DFT results

compound; symmetry; case; functional; μe in the photodiode [cm²/Vs]; hole drift mobility in the photodiode [cm²/Vs]
ordered CdTe0.25S0.75; P-43m, no. 215; wavelength: 670, thickness: 2500, diameter: 30, bias: 5, gap: HSE06, bands: semilocal; AMSET (on r2SCAN's bands); 361.2; 23.1